{"compound": "4H-CSi", "system": "Bᵢ center, 4H polytype, charge state +1", "method": "PBEsol (partly with r2SCAN force constants) + T-matrix", "remark": "not checked against measurements; the defect's scattering is probably a little low; a weak resonance can come from the cell's size; from a small supercell, whose images affect the defect strongly", "resonant frequency of phonon–defect scattering [THz]": 6.6}